CH2CHCHC on the Si-terminated (021) facet of TiSi2 in the C49 structure (axis convention a < c < b) by rev-vdW-DF2 (remark: this method missed its lab check) => formation energy (against CH4(g) and H2(g)) 3.83 eV